{"formula": "Sr₂NaO₆I", "sg": "R-3, #148", "xc": "DFT-r2SCAN", "static dielectric constant κ": 12}
{"formula": "TiNaKF₆", "sg": "P312, #149", "case": "+3% biaxial strain in the (10-10) plane", "xc": "DFT-r2SCAN", "static dielectric constant κ": 6}
{"formula": "Pt₂RbKCs₂C₄", "sg": "Cm, #8", "xc": "DFT-PBEsol", "remark": "doubtful", "static dielectric constant κ": 14}
{"formula": "orthorhombic GaLaO₃", "case": "+0.75% biaxial strain in the (001) plane", "xc": "DFT-r2SCAN", "static dielectric constant κ": 28, "expt.": "unstrained GaLaO3 (orthorhombic, Pnma): static permittivity = 25 (at 1 MHz)"}
{"formula": "SnPbBi₂O₆", "sg": "R-3, #148", "xc": "DFT-PBEsol", "static dielectric constant κ": 47}
{"formula": "Al₅P₂AsN₂", "sg": "I-4m2, #119", "case": "at 3 GPa", "xc": "DFT-PBEsol", "static dielectric constant κ": 13}
{"formula": "NaGeCl₃", "sg": "R3c, #161", "case": "+0.75% biaxial strain in the (0001) plane", "xc": "DFT-r2SCAN", "static dielectric constant κ": 5}
{"formula": "Al₂InSc₂N₅", "sg": "R-3m, #166", "xc": "DFT-PBEsol", "static dielectric constant κ": 33}
{"formula": "Ag₂SrTe₂", "sg": "P-3m1, #164", "xc": "DFT-PBEsol", "remark": "doubtful", "static dielectric constant κ": 15}
{"formula": "Rb₃KSeTe", "sg": "R3m, #160", "xc": "DFT-r2SCAN", "static dielectric constant κ": 6}
{"formula": "LiCsS₂", "sg": "Imm2, #44", "xc": "DFT-PBEsol", "static dielectric constant κ": 5}
{"formula": "Zn₄MgTe₅", "sg": "I-4m2, #119", "xc": "DFT-r2SCAN", "static dielectric constant κ": 10}
{"formula": "VTlCs₂Se₄", "sg": "I-42m, #121", "xc": "DFT-r2SCAN", "static dielectric constant κ": 12}
{"formula": "Zn₅S₃TeSe", "sg": "P1, #1", "xc": "DFT-r2SCAN", "static dielectric constant κ": 9}
{"formula": "AuSbS2", "sg": "P-1", "xc": "DFT-PBEsol", "remark": "doubtful", "static dielectric constant κ": 18}
{"formula": "bromellite (BeO)", "case": "+2% biaxial strain in the (10-10) plane", "xc": "DFT-PBEsol", "static dielectric constant κ": 7, "expt.": "unstrained BeO (P63mc): static permittivity = 6.7 (ceramic)"}
{"formula": "AcCsTeSe", "sg": "R3m, #160", "xc": "r2SCAN+D4", "static dielectric constant κ": 11}
{"formula": "Sc₂Sr₃O₆", "sg": "I4/mmm, #139", "xc": "DFT-r2SCAN", "static dielectric constant κ": 25}
{"formula": "ZrBi₂CaO₆", "sg": "R3, #146", "case": "at 4.5 GPa", "xc": "DFT-r2SCAN", "static dielectric constant κ": 38}
{"formula": "ScRbF₂Cl₂", "sg": "P4/mmm, #123", "xc": "r2SCAN+D3(BJ)", "static dielectric constant κ": 7}
{"formula": "GeHfO4", "sg": "Cmmm", "xc": "DFT-PBEsol", "static dielectric constant κ": 20}
{"formula": "CdLiRbSeS", "sg": "C222₁, #20", "xc": "DFT-PBEsol", "static dielectric constant κ": 11}
{"formula": "CaRaBaSeO₆", "sg": "F-43m, #216", "xc": "r2SCAN+D3(BJ)", "static dielectric constant κ": 15}
{"formula": "TiZn₆O₈", "sg": "Fm-3m, #225", "case": "+1.5% uniaxial strain along [111], other dimensions held", "xc": "DFT-r2SCAN", "static dielectric constant κ": 28}